First-principles data

Crystal, Symmetry, Case, Theory, Remark, Result
single Ir adatom at a close-packed step on the Pt(100) surface, -, -, transition-state theory on PBEsol with r2SCAN+rVV10's prefactor, "the same calculation in r2SCAN+rVV10 missed its lab check on barriers; the adatom is metastable, as it's lower once it enters or rearranges the surface; functionals disagree on its spin", rate per path of descending the step by a hop (25 °C) 2.3e-15 s⁻¹; rate per path of descending the step by a hop (100 °C) 6.1e-10 s⁻¹; rate per path of descending the step by a hop (250 °C) 0.00095 s⁻¹; rate per path of descending the step by a hop (400 °C) 2.6 s⁻¹
yttrium interstitial in amorphous Hf41Si11N48, -, "relaxed from the largest voids, site-averaged", r²SCAN, not checked against measurements; a learned potential made the glass, solution energy (against bulk Y) -0.14 eV
diffusion of the interstitial F along the coincidence interface of Al-terminated θ-CuAl2(001) with O-terminated α-quartz SiO2(0001), -, "periodic interface cell with 3:5 surface cells, 15° between the lattices, SiO2 strain 3.5% × -0.4%", r²SCAN, this method missed its lab check; an idealized interface, "migration barrier (along [010]) 1.83 eV; migration barrier (along [-100]) 1.83 eV; migration barrier in the easiest direction minus the bulk's 1.57 eV; migration barrier in the easiest direction minus the bulk's, plus the segregation energy -0.27 eV"
"initially bare rutile GeO2(110), after replacing 0.9 O per nm² by 2 Cl each", -, 1.07 nm² cell, r2SCAN+rVV10, from a provisional projection; sensitive to the slab's thickness, mean Cl-Ge ICOHP (added Cl bonded to 1 Ge) -6.74 eV; mean Cl-Ge bond order ICOBI (added Cl bonded to 1 Ge) 0.83
TiCl* → Ti* + Cl* step on the mixed Si–Ti-terminated Ti5Si3(0001) slab, -, -, rev-vdW-DF2, this method missed its lab check, activation barrier from the adsorbed reactant 0.46 eV
β-Si3N4(0001) with 6.0 OH and 6.0 NH per nm², -, "one impact of a neutral 50 eV Ar atom, incident along the normal, on a line that passes 1.51 Å from H 1.1 Å above the top and 0.44 Å from H 0.5 Å above the top, slab at 0 K", r2SCAN molecular dynamics, "one trajectory, not a mean", "kinetic energy of the atoms that stay (at the run's end, after 326 fs) 6.23 eV; gain in potential energy (at the run's end, after 326 fs) 12.55 eV; energy carried off by the damping that stands for the surrounding solid (at the run's end, after 326 fs) 25.62 eV"
bare GaN(10-10), -, "ordered monolayer of the phosphonic acid C11H25O3P (R-PO(OH)2 → RPO3H* + H*, R = undecyl, H* on a surface anion)", BEEF-vdW on rev-vdW-DF2 geometries, "not checked against measurements; a small difference, which magnifies errors; at one density or more, protons moved, so the layer isn't quite the equation's product", "reaction energy per added molecule (on going from 2.43 to 3.04 per nm², negative if favourable) -5.8 eV; reaction energy per added molecule (on going from 3.04 to 4.06 per nm², negative if favourable) -2.1 eV"
rhombohedral lanthanum aluminum oxide, -, "V_O–N_O pair, charge +1, atom: Al with 4 O at 1.79 to 1.91 Å and 1 N at 1.86 Å, 1.9 Å from the defect", HSE06 ΔSCF on r2SCAN geometries, "such values missed their lab check, which had only other elements", core-level Al 2p binding-energy shift (relative to the perfect crystal) -0.38 eV
Ga on As's site near the interface of Al2O3 on As-terminated GaAs(001), -, "1.5 Å into the GaAs from interface 2, the lower As-terminated (001) face of GaAs against Al2O3, at a site bonded to 1 Al + 1 As + 2 Ga, Fermi level at the VBM of GaAs, against α-Ga and grey As", r²SCAN, one site in one model; includes a wider rearrangement of the stack; not converged with the cell's size; not checked against measurements, formation energy (charge +2) 1.00 eV; formation energy (charge +1) 1.00 eV
single strontium atom on free-standing monolayer 1H-MoS2 with O in place of both S atoms of one column, -, -, r2SCAN+rVV10, not checked against measurements; may not be converged; assumes that the spin changes freely, barrier to pass through the sheet from where it lands 7.36 eV
a-In-Zn-O (cation ratio In:Zn = 5:1), -, "In atom (bonded to 5 O; 3.35 Å from the defect) at an O vacancy holding two H (charge +2; as one H on metal and a hydroxyl; the missing O was bonded to 2 In and 1 Zn; nearest metals Zn at 1.8 Å, In at 2.2 Å, In at 2.5 Å, In at 3.4 Å and In at 3.4 Å)", r²SCAN, "not checked against measurements; a learned potential made the glass; without the cell's charged background, about 0.2 eV higher per unit of positive charge; with the core hole its sign may differ", initial-state In 1s binding-energy shift (relative to its element's mean in the defect-free film) 0.44 eV; initial-state In 1s binding-energy shift (relative to the same atom without the defect) 0.03 eV
CuBr(110), -, "reaction Cu* + Br* + CO(g) → Cu vacancy + CuBr(CO)(g) at a top Cu atom (originally bonded to 3 Br), cell area 1.78 nm²", rev-vdW-DF2//r2SCAN+rVV10, "not checked against measurements; the whole slab distorted, so it may not be the real surface", overall reaction energy per atom removed 0.44 eV
"O interstitial at the a-SiO2/a-InGaZnO4 interface, structural model 2", -, "4.0 Å deep in a-InGaZnO4 from interface 2, coordination 2 In + 1 Zn (q = +1), 2 In + 1 Zn (q = -2)", r²SCAN, one site in one model; the defect moves or rebonds away from this site; not converged with the cell's size; its depth differs with its charge; the same calculation in HSE06 missed its lab check, effective correlation energy U (charge 0) 1.20 eV; effective correlation energy U (charge -1) -0.99 eV
4H-carborundum, -, "Be_Si–B_Si pair, 4H polytype, charge 0, spin 1/2, on the hexagonal site of Si and the hexagonal site of Si, about C1 symmetry, nucleus: Si with 4 C at 1.86 to 1.93 Å, 1.86 Å from the atom with the most spin", r2SCAN on HSE06 geometries, the cell is far too small for this state, net spin on the atom (in its Voronoi cell) 0.001 electrons
(110) surface of tungsten with a 2×1 superstructure of oxygen in threefold hollows at half-monolayer coverage, -, "C atom (in C5MoO5; bonded to O and Mo; one of 5 alike) of reacted Mo(CO)6 (split into C5MoO5 (on O) and CO (on W)), coverage = 0.88/nm2", PBEsol ΔSCF on r2SCAN+rVV10 geometries, not checked against measurements; other products may be lower, "core-level C 1s binding-energy shift (relative to C bonded to O and Mo in gaseous hexacarbonylmolybdenum, after adding the adsorbate-free surface's work function) -2.14 eV"
"aqueous Si(GeH3)(OH)F-GeH3 + OH⁻ reaction (Si–Ge cleavage, SiGe cluster model)", -, "microsolvated by 3 extra waters, 1 mol/L etchant, associative route", ωB97M-V/SMD//B3LYP-D4, this method missed its lab check; ωB97M-V's barriers for Ge and SiGe are far above those from measured etch rates, "Gibbs energy barrier at 25 °C (largest rise from the reactants or any minimum reached first) 43.4 kJ/mol; log10 of the Eyring rate per bond in s⁻¹ (25 °C, 1 mol/L of etchant) 5.2; log10 of the second-order Eyring rate constant per bond in L mol⁻¹ s⁻¹ (25 °C, dilute limit) 8.9"
indium monophosphide, "F-43m, no. 216", "P vacancy at the In-core 90° Shockley partial, Burgers vector 1/6⟨112⟩, line along ⟨110⟩, glide plane (111), core structure: glide set, with the double-period reconstruction, one defect per 16.7 Å of line", r²SCAN, not checked against measurements, "transition level above the bulk valence band (+1/-1, in the bulk) 0.76 eV"
Al7BN8, "Cm, no. 8", "Ti_i defect, chemically ordered alloy, growth conditions giving the lowest formation energy, Δμ(Ti) = -1.89 eV with respect to elemental Ti", r2SCAN with HSE06 band edges, a lower state may be missing; the guest may have taken a host atom's site; the host itself is unstable; the chemical potentials are unsure; not checked against measurements, formation energy with Fermi level at valence band top (charge +2) -1.96 eV; formation energy with Fermi level at valence band top (charge +1) 1.22 eV; formation energy with Fermi level in mid gap 3.13 eV
clean anatase TiO2(101) surface, -, "ordered monolayer of the carboxylic acid C7H5F9O2 (R-COOH → RCOO* + H*, R = 1H,1H,2H,2H-perfluorohexyl, H* on a surface anion), 2.07 molecules/nm², 2 per cell", r2SCAN+rVV10 on rev-vdW-DF2 geometries, this kind of calculation missed its lab check; such changes were mostly too negative, "change in work function on coating (the step in the vacuum level, with no band bending) -0.44 eV"
a single Y adatom on Ta(110), -, -, transition-state theory on r2SCAN+rVV10, this method missed its lab check on barriers, rate per path of hopping in the easiest direction (25 °C) 5.1e+10 s⁻¹
amorphous SiO2 with 4.1 F per nm², -, "C atom (bonded to 3 H and C; one of 8 alike) of intact adsorbed Hf(NEt2)4, coverage 0.69 per nm²", r2SCAN on r2SCAN+rVV10 geometries, "one small patch, and a learned potential made the glass; the surface is metastable, as it has a lower form", "Bader charge of C (ground state) 0.01 e; Bader charge of C (with the core hole, counting its charge) -1.13 e; adsorbate's gain of Bader electrons with the core hole (which overstates the charge transfer) 0.05; range of the initial-state C 1s shifts over the like atoms (highest less lowest) 0.62 eV"
bare Cu(111), -, "C atom (in C4H12N2Ti; bonded to 3 H and N; C-N 1.45 Å) of the adsorbed product of the step Ti(NMe2)3* → Ti(NMe2)2* + NMe2* (earlier: Ti(NMe2)4 dissociates at its bond to NMe2), coverage 1.14 per nm²", PBEsol ΔSCF on r2SCAN+rVV10 geometries, "its lab check passed, but had no case like this; the product may have lower forms", "core-level C 1s binding energy (from the Fermi level, calibrated to one measured line) 285.89 eV"
a-InGaZnO4 (6.9 OH/nm²), -, "C atom (bonded to 3 H and In; C-In 2.18 Å) of intact adsorbed (3-dimethylaminopropyl)dimethylindium, coverage = 0.86/nm2", HSE06 ΔSCF on r2SCAN+rVV10 geometries, "not checked against measurements; one small patch, and a learned potential made the glass; the surface is metastable, as it has a lower form; partly dissociated, with a bond stretched by over 18%; a bond of the surface opens", core-level C 1s binding-energy shift (relative to C bonded to 3 H and In in gaseous InMe2(dmp)) -0.59 eV
cubic cerium(IV) oxide, -, Pt_i defect, DD-RSH-CAM, "a lower state may be missing; spin-orbit coupling matters here, and is left out; less sure for a partly filled d or f shell; r2SCAN misplaces the host's 4f levels; a charge may not be stable; an unsure finite-size correction; this method missed its lab check", transition level above valence band (+6/+5) 0.26 eV; transition level below conduction band (+6/+5) 4.87 eV
anatase cell of 16 TiO2 units in which scandium replaces 1 of the titanium atoms and chlorine replaces 1 of the oxygen atoms, -, "lowest-energy config. found, stress = 0, SG Pm, ideal anatase axes a ≤ b", GGA-PBEsol, not checked against measurements; includes local shifts around the defects, mean polar displacement of Ti along a 0.042 Å; mean polar displacement of Ti along b 0.000 Å; mean polar displacement of Ti along c 0.005 Å
amorphous In-Ga-Zn-O (In:Ga:Zn = 2:1:1), -, "O atom (bonded to 2 In, 1 Ga and 1 Zn; 2.89 Å from the defect) at an O vacancy holding one H (charge -1; as H on metal; the missing O was bonded to 3 In and 1 Zn; nearest metals In at 1.8 Å, In at 2.1 Å, Zn at 2.2 Å, In at 2.3 Å and Ga at 3.2 Å)", LAK on r2SCAN geometries, "such values missed their lab check; a learned potential made the glass; it may ionize in a larger cell; metals trap two of the electrons, and in HSE06 such forms are almost never as stable as charge +1", quadrupole coupling C_Q of ¹⁷O 2.74 MHz
"MgCp2 adsorbed on hydroxylated bixbyite In2O3(111), with 3.4 bridging OH per nm²", -, "coverage 0.56 × 10¹⁴ cm⁻², molecular state", r2SCAN+rVV10, "partly dissociated, with a bond stretched by over 18%; a bond of the surface opens", deformation energy of the surface 1.12 eV; deformation energy of the adsorbate 1.68 eV; interaction energy of the deformed adsorbate and surface -4.27 eV; nonlocal dispersion term of the adsorption energy -0.55 eV
vitreous GeSe, -, "reaction Ge-Ge + H2S → Ge-SH + H-Ge of one molecule with one Ge-Ge bond, at one 2.6 Å bond picked as typical, with the attacked Ge bonded to 3 Se and 1 Ge, and the leaving Ge to 2 Se and 1 Ge at angles of 94° and 103° to the bond, in the product", r2SCAN+rVV10, a learned potential made the glass; the attacked bond doesn't fully break, distance from the attacked Ge to the leaving Ge 2.58 Å; distance from the attacked Ge to the molecule's S 2.31 Å; distance from the molecule's S to the transferred H 2.87 Å; distance from the leaving Ge to the transferred H 1.56 Å
Ge(111):H (1 H per top Ge), -, "etch step (*Ge)3Ge(OH) + H2O(g) → (*Ge)2Ge(OH)2 + *GeH (H2O breaking the Ge-Ge back bond), in-plane cell area of 1.25 nm²", transition-state theory on RPBE//r2SCAN+rVV10, r2SCAN+rVV10 missed its lab check on barriers, "log10 of the rate of crossing the barrier in s⁻¹ (from the gas at 1 Torr, per free site, 25 °C) -34.5; log10 of the rate of crossing the barrier in s⁻¹ (from the gas at 1 Torr, per free site, 250 °C) -18.8; log10 of the rate of crossing the barrier in s⁻¹ (from the gas at 1 Torr, per free site, 600 °C) -10.3"
ordered Hf0.5Zr0.5O2, "Pc, no. 7", "W_Hf–Si_Hf pair, polar orthorhombic phase, Hf and Zr in alternate (001) planes, charge +1, spin 1/2, about C1 symmetry, nucleus: Si with 4 O at 1.64 to 1.69 Å, part of the defect, 4.15 Å from the atom with the most spin", PBEsol on HSE06 geometries, -, net spin on the atom (in its Voronoi cell) 0.000 electrons
the reaction HI* → H* + I* on Mo(321) precovered with 6.3 I per nm², -, 1.11 nm² cell, optB88-vdW//rev-vdW-DF2, the same calculation in rev-vdW-DF2 missed its lab check on clean surfaces' barriers; the clean surface's value is doubtful, "energy of the transition state less that on the clean surface, both relative to the gas 0.43 eV"
cation-codoped polar orthorhombic Hf0.5Zr0.5O2 containing Ca (3.12% of cation sites) and W (3.12% of cation sites), -, "mechanically free, single Hf15Zr15CaWO64 SQS, monodomain, long axis as 1, polarization as 3, sign of P taken from the fluorite reference", HSE, not checked against measurements, elastic constant C11 310 GPa; elastic constant C22 393 GPa; elastic constant C33 384 GPa; elastic constant C23 124 GPa; elastic constant C13 84 GPa; elastic constant C12 118 GPa